| Crystal | Space group | System | Method | Remark | E_surf [J/m2] |
|---|---|---|---|---|---|
| ZnPbF6 | R-3 | (10-10) surface, 4.6 Å film | LDA | doubtful: it includes the strain energy of another functional's geometry | 0.66 |
| CdBa2(110) surface | I4/mmm | 14.8 Å film | HSE06 | doubtful: it includes the strain energy of another functional's geometry | 0.37 |